Computed values

crystal & symmetry & theory & remark & highest phonon wavenumber at q = 0 (without LO–TO splitting) [cm⁻¹] \\
\hline
NiAlAs & #216 & r2SCAN meta-GGA & without LO-TO splitting & 278 \\